a collision-limit estimate on ωB97M-V//PBE0-D3(BJ) gives the gas-phase reaction SiH3(SiCl3) → SiH3 + SiCl3 (remark: not checked against measurements) an upper bound on log10(k∞/s⁻¹) at 200 °C of -17.7, an upper bound on log10(k∞/s⁻¹) at 300 °C of -11.4 and an upper bound on log10(k∞/s⁻¹) at 400 °C of -7.0.

a collision-limit estimate on ωB97M(2)//PBE0-D3(BJ) gives the gas-phase reaction Mg(OAc)2 → Mg(OAc) + OAc (remark: not checked against measurements) an upper bound on log10(k∞/s⁻¹) at 200 °C of -37.9, an upper bound on log10(k∞/s⁻¹) at 300 °C of -27.7 and an upper bound on log10(k∞/s⁻¹) at 400 °C of -20.5.